{"compound": "Ca3Al2Sb4", "space_group": "C2/c", "method": "r2SCAN+rVV10", "mean Bader basin volume (Ca) [Å³]": 15.6, "mean Bader basin volume (Al) [Å³]": 9.9, "mean Bader basin volume (Sb) [Å³]": 49.4}
{"compound": "Y2Zn16Ga", "space_group": "R3m", "method": "r2SCAN", "mean Bader charge (Y) [e]": 1.62, "mean Bader charge (Zn) [e]": -0.18, "mean Bader charge (Ga) [e]": -0.30}
{"compound": "Mg5Ga6", "space_group": "Cmmm", "method": "r2SCAN", "electrons per atom (filled shells, Ga 4s)": 1.3, "band centre from the Fermi level (filled shells, Ga 4s) [eV]": -6.69, "electrons per atom (filled shells, Ga 4p)": 2.9, "band centre from the Fermi level (filled shells, Ga 4p) [eV]": -3.01}
{"compound": "Fr2BeH4", "space_group": "Pnma", "method": "r2SCAN", "electron density of states mass [m_e]": 1.3, "effective density of conduction states at 300 K [per cm³]": 3.7e+19, "distance to the next conduction band [eV]": 0.00, "hole mass [m_e]": 3.3, "hole density of states mass [m_e]": 3.7, "effective density of valence states at 300 K [per cm³]": 1.8e+20}
{"compound": "LiAuO2", "space_group": "I4122", "method": "r2SCAN shifted to the HSE06 gap", "refractive index at 589 nm (across c)": 2.32, "refractive index at 589 nm (along c)": 2.68}
{"compound": "Cs3KMn2Cl8", "space_group": "P-3m1", "method": "r2SCAN+U+rVV10", "electron mass (in the ab plane) [m_e]": 0.56, "electron mass (along c) [m_e]": 0.62}
{"compound": "LaYTe2", "space_group": "R-3m", "method": "r2SCAN+rVV10", "interband ε2 (3 eV)": 1.6, "interband ε2 (5 eV)": 10}
{"compound": "Ta3Ru5", "space_group": "Pbam", "method": "r2SCAN", "states at the Fermi level [per eV per atom]": 0.34}
{"compound": "Ru2FeGa", "space_group": "P4/mmm", "method": "r2SCAN", "electrons per atom (filled shells, Ga 4p)": 2.2, "band centre from the Fermi level (filled shells, Ga 4p) [eV]": -3.81}
{"compound": "Sc2MgCu", "space_group": "P4/mmm", "method": "r2SCAN", "quadrupole coupling size (Mg) [MHz]": 3.50, "highest NQR line (Mg) [MHz]": 1.05, "field gradient Vzz (Cu) [×10²¹ V/m²]": 0.66, "field gradient's asymmetry (Cu)": 0.00, "quadrupole coupling size (Cu) [MHz]": 3.51, "highest NQR line (Cu) [MHz]": 1.75}
{"compound": "Pt2GaGe", "space_group": "P21/m", "method": "r2SCAN", "mean Bader charge (Pt) [e]": -0.73, "mean Bader charge (Ga) [e]": 0.79, "mean Bader charge (Ge) [e]": 0.67}
{"compound": "Fe3Ir", "space_group": "Fm-3m", "method": "r2SCAN", "formation energy [eV per atom]": -0.2}